La<sub>2</sub>O<sub>4</sub>Sr (space group Fd-3m, no. 227), temperature: 900, bands: hse06, doping: 21 by Boltzmann transport with scattering in proportion to the density of states (r2SCAN's bands fitted to HSE06's, with spin-orbit coupling) => S (n-type, 10²¹ cm⁻³, 900 K, 1/τ ∝ DOS) -44 μV K⁻¹, p-type Seebeck coefficient S (p = 10²¹ cm⁻³, T = 900 K, τ⁻¹ ∝ DOS) 256 μV K⁻¹